DFT results

Compound  Symmetry  System  Method  Remark  Result
Ti3Cd  P6_3/mmc  -  DFT-LDA  -  density of states within about 0.2 eV of the Fermi level 1.548 states/eV per atom
Sr2NF  R-3m  -  hybrid DFT (HSE06)  -  computed band gap 2.6 eV
Pt2Mo-type VNi2  -  -  HSE12  without LO-TO splitting  highest zone-center phonon frequency 287 cm-1
YIn3Cu4O8  R-3m  -  DFT (PBEsol)  -  shear modulus (Hill average) 34.09 GPa; Young's modulus (Hill average) 94.05 GPa; elastic constant C11 170.6 GPa; elastic constant C12 75.92 GPa; elastic constant C13 107.4 GPa; elastic constant C33 317.5 GPa
In5N4  R-3m  -  vdW-DF3-opt1  -  computed band gap 0.0 eV
Ra2PdO3  Immm  -  DFT (r2SCAN)  doubtful: the gap is so narrow that the bands may be crossed or inverted  computed band gap 0.1 eV
Hf2TiZr6Ag3  Cmmm  -1.5% equibiaxial strain in (001)  SevenNet-l3i5 (machine-learned potential)  without LO-TO splitting  highest zone-center phonon frequency 207 cm-1
MoRh  P-6m2  -  DFT (PBEsol)  -  lowest optical phonon at the zone centre (negative if imaginary) 162.2 cm⁻¹
KNaYScS4  P2/m  -  DFT (PBEsol)  -  formation energy -1.8 eV/atom
Ca2CuO3  Immm  uniaxial strain ε = -1% along [100]  optB88-vdW  -  density of states within about 0.2 eV of the Fermi level 0.120 states/eV per atom
Ga4Se3S  Cm  -  r2SCAN+D3(BJ)  -  volume 24 Å³/atom
InFeB2O6  R-3  -  DFT (PBEsol)  not the ground state  largest spin moment on one atom 3.975 μB
ScAlN2  Pmmn  +3% [100] uniaxial strain, lateral dimensions fixed  AM05  -  energy relative to the unstrained cell 13.27 meV/atom; uniaxial stress, positive in tension 13.98 GPa
Ag2ZnGeTe4  I-42m  -  DFT (r2SCAN)  -  density 5.858 g/cm³; mean distance to the nearest neighbour 2.674 Å; lattice constant a 6.149 Å; lattice constant c 12.96 Å; mean distance from the Ag site to its 4 nearest neighbours 2.760 Å
Na3TaS4  P-43m  -  DFT (PBEsol)  -  formation energy -1.1 eV/atom
BaZrSe3  Cmmm  fixed BaZrS3 cell  hybrid DFT (HSE06)  -  computed band gap 0.4 eV
Rb2HCl  P4/mmm  -  DFT (r2SCAN)  -  volume 33 Å³/atom
Li3PSe4  P-43m  -  LAK  -  formation energy -0.9 eV/atom
La2InNiB2N2  P-4m2  -  DFT (PBEsol)  -  volume 14 Å³/atom
Fe2As  P4/nmm  -  r2SCAN+rVV10  -  net magnetic moment 1.8 μB/atom
Na4Se3S  P3m1  -  DFT (PBEsol)  doubtful  hole mass (harmonic mean over directions) 0.552 m_e
LaRuZn  P-6m2  -  DFT (PBEsol)  -  resistivity times mean free path, ρλ (along c) 17.43 10⁻¹⁶ Ω m²
Cd2CuZnO4  P-42m  -  DFT (PBEsol)  doubtful: the cell and its end members may not have kept one structure  energy of mixing from Cd3ZnO4 and Cu3ZnO4 in the P-43m structure 42.72 meV/atom
Sn3SSe5  R3  -  AK13  -  mean electronic relative permittivity 7.223; long-wavelength refractive index (mean over directions) 2.688
NbRhCoNi3  R3m  -  PBEsol+DMFT  not the ground state  largest lasting moment of a d shell in the paramagnet 0.701 μB; largest instantaneous moment of a d shell 1.749 μB; mass enhancement of the quasiparticles 1.698
YMoSn  P4/nmm  -  DFT (r2SCAN)  -  lowest optical phonon at the zone centre (negative if imaginary) 28.07 cm⁻¹
HfZrO4  Pmmn  m/n superlattice, m = 2, n = 2  DFT (r2SCAN)  -  volume 11 Å³/atom
Ge3SnC4  P-6m2  -  PBE0  -  computed smallest direct gap 2.148 eV
Lu2O2Se  P-3m1  -  sX-LDA  -  computed smallest direct gap 2.708 eV
TiGaSi  Cmcm  +1.6% uniaxial strain along [010]  DFT (PBEsol)  -  density of states within about 0.2 eV of the Fermi level 0.521 states/eV per atom; energy relative to the unstrained cell 1.933 meV/atom; uniaxial stress, positive in tension 2.539 GPa
ScInN2  R3m  -0.5% biaxial strain in the (0001) plane  AM05  -  computed smallest direct gap 1.291 eV
BeZn3S2Se2  Amm2  -  hybrid DFT (HSE06)  -  computed smallest direct gap 3.167 eV